Formula & Space group & System & Functional & Volume [Å³/atom] \\
\hline
AuCuGaLi & F-43m & - & PBEsol & 13.8 \\
NbO$_6$Pb$_2$Ru & P4/mmm & at 1.5 gigapascals & PET-OMat-S (machine-learned potential) & 13.1 \\